With r2SCAN+D3(BJ), we obtain for Sr₂Ca₄TeSe₂S₃ (C2, monoclinic) a hole mass (harmonic mean over directions) of 0.500 m_e.
Calculations on NaScTiPbO6 (R3) with PBEsol+U (remark: doubtful) yield a hole mass (harmonic mean over directions) of 1.862 m_e.
Calculations on In₄GaAl₃As₈ (I4̄m2, tetragonal) with r2SCAN+D4 yield a hole mass (harmonic mean over directions) of 0.141 m_e.
Calculations on Ti₄Pt₄Si₃Ge (P4̄3m, cubic) with PBEsol yield a hole mass (harmonic mean over directions) of 0.726 m_e, a shear modulus (Hill average) of 71.53 GPa, a Young's modulus (Hill average) of 189.2 GPa, a highest zone-centre vibration of the computed cell of 362.8 cm⁻¹, an energy of mixing from TiPtGe and TiPtSi in the F-43m structure of -0.779 meV/atom and a Poisson's ratio (Hill average) of 0.322.
With LDA, we obtain for SbBiTeSe₂ (Cm, monoclinic) (remark: doubtful: the gap is so narrow that the bands may be inverted) a hole mass (harmonic mean over directions) of 0.190 m_e.
With PBEsol, we obtain for Cs2SiCl5Br (I4mm) a hole mass (harmonic mean over directions) of 1.475 m_e, a shear modulus (Hill average) of 6.14 GPa, a Young's modulus (Hill average) of 15.58 GPa, an elastic constant C11 of 21.32 GPa and an elastic constant C12 of 5.70 GPa.
Calculations on Hg3Cd5S8 (R3m) with PBEsol (remark: doubtful: the gap is so narrow that the bands may be inverted) yield a hole mass (harmonic mean over directions) of 0.119 m_e.
With rVV10, we obtain for MoTlOCl₄ (C2, monoclinic) a hole mass (harmonic mean over directions) of 1.125 m_e, a shear modulus (Hill average) of 12.21 GPa, a Young's modulus (Hill average) of 30.80 GPa, a largest spin moment on one atom of 0.457 μB and a Poisson's ratio (Hill average) of 0.261.
Calculations on Li₂AcAlTe₃S (Cm, monoclinic) with mBJ yield a hole mass (harmonic mean over directions) of 0.693 m_e.
With r2SCAN, we obtain for HgMg3S2Te2 (R3m) a hole mass (harmonic mean over directions) of 0.272 m_e.
Calculations on B₃As₂N (Cmc2₁, orthorhombic) with GLLB-SC yield a hole mass (harmonic mean over directions) of 0.441 m_e.
With r2SCAN+rVV10, we obtain for PtSnSeS₂ (C2/m, monoclinic) a hole mass (harmonic mean over directions) of 0.882 m_e.